Calculated properties

At the transition-state theory on HSE06-D3(BJ)//r2SCAN+rVV10 (no better than guessing on published processes) level, the initial uptake of tricarbonyl(1,3-cyclohexadiene)ruthenium with no inhibitor on a-MoO3 (4.1 OH/nm², model of Mo native oxide) vs. a-SiO2 (4.1 OH/nm²) (p_precursor = 10 Pa) (remark: r2SCAN+rVV10 missed its lab check on sticking probabilities; first steps on ideal surfaces, not a film's selectivity; one patch of a glass that a learned potential made; the limits are for a further step that takes 1 s or no time; the slab has a lower form; this approach missed its lab check on selectivity; uptake on SiO2 may be too low; uptake on oxidised Mo is rough) shows a lower limit of log10 of the uptake rate on oxidised Mo over that on SiO2 at 150 °C of -1.4, a lower limit of log10 of the uptake rate on oxidised Mo over that on SiO2 at 250 °C of -3.6, a lower limit of log10 of the uptake rate on oxidised Mo over that on SiO2 at 350 °C of -3.3, an upper limit of log10 of the uptake rate on oxidized Mo over that on SiO2 at 150 °C of 9.4, an upper limit of log10 of the uptake rate on oxidized Mo over that on SiO2 at 250 °C of 8.3 and an upper limit of log10 of the uptake rate on oxidized Mo over that on SiO2 at 350 °C of 6.8.